First-principles data

formula; case; theory; remark; result
Ir(111) with Cu in a quarter of its top layer; -; GGA-PBEsol; the added element's arrangement is assumed; workfunction 5.45 eV
second transition state for cleavage of the Si-N bond in the silicon nitride cluster model Si(NH2)3-NH2 by aqueous OH⁻; "3 further explicit waters, etchant at 1 mol/L, associative path; at this point: H transfer"; ωB97M-V/SMD//B3LYP-D4; -; "bond order (Wiberg) of the Si–N linkage to the departing fragment 0.51; IAO atomic charge at the Si centre 1.70 e; partial charge on the leaving nitrogen from intrinsic atomic orbital analysis -0.90 e"
amorphous InGaZnO4 with a low mass density of 5.24 g cm⁻³; "O atom (bonded to 2 In and 1 Zn; 3.02 Å from the defect) at an O vacancy holding two H (charge 0; as two H on metals; the missing O was bonded to 2 Ga and 1 Zn; nearest metals Ga at 1.9 Å, Zn at 2.1 Å, Ga at 2.2 Å, In at 3.4 Å and Ga at 3.7 Å)"; r²SCAN; "not checked against measurements; a learned potential made the glass; with the core hole its sign may differ"; "initial-state chemical shift of the O 1s binding energy from its mean in the defect-free film -0.59 eV; O 1s binding energy shift in the initial-state approximation, relative to the same atom without the defect 0.03 eV"
Σ51 (1 1 10)[1-10] symmetric tilt grain boundary in bcc Ta; -; r²SCAN; not checked against measurements; separation work 4.55 J m-2
gaseous SnCl(OH)3; name: chlorotrihydroxotin; CCSD(T)//ωB97X-D3(BJ); not checked against measurements; "ionization energy without geometry relaxation 11.99 eV; AIE 10.93 eV; vertical electron affinity 0.47 eV; adiabatic electron affinity (EA_a) 1.53 eV; vertical detachment energy of the anion 3.27 eV"
gaseous hexane; "C atom (bonded to 3 H and C; one of 2 alike), isolated molecule"; RPBE ΔSCF on r2SCAN+rVV10 geometries; -; "C 1s BE (vs. E_vac, one-point calibration to experiment) 290.39 eV; carbon 1s core-electron binding energy shift (ΔCEBE) from C bonded to 4 H in gaseous CH4 -0.45 eV"
Sn(OH)3-OZn(OH)(H2O)2(aq); before any attack on the bond shown by the dash; ωB97M-V/SMD//B3LYP-D4; -; "bond order (Wiberg) of the Sn–O linkage to the departing fragment 0.90; IAO atomic charge at the Sn centre 1.97 e; partial charge on the leaving oxygen from intrinsic atomic orbital analysis -1.22 e; highest occupied MO energy -10.259 eV; E(LUMO) (may correspond to a diffuse state) -0.176 eV"
amorphous In2O3; "O atom (of a hydroxyl; neighbours In at 2.17 Å (which has 5 O), In at 2.19 Å (5 O), In at 2.61 Å (6 O); H at 0.971 Å; 0.97 Å from the defect) at an O vacancy holding two H (charge +2; as one H on metal and a hydroxyl; the missing O was bonded to 4 In; nearest metals In at 1.9 Å, In at 2.2 Å, In at 2.3 Å, In at 2.5 Å and In at 3.7 Å)"; LAK on r2SCAN geometries; "such values missed their lab check; a learned potential made the glass"; "¹⁷O quadrupole coupling C_Q (eQV_zz/h) -6.08 MHz; asymmetry parameter η of the electric field gradient tensor 0.70"